* Sr2HfMnO6 (space group P4/mmm), started as P4/mmm: AM05 (remark: not the ground state; doubtful: it includes the strain energy of another functional's geometry) formation energy -2.88 eV atom⁻¹
* GaSnN2 (space group No. 166), under 7.5 GPa pressure: PBE volume per atom 11.7 Å3/atom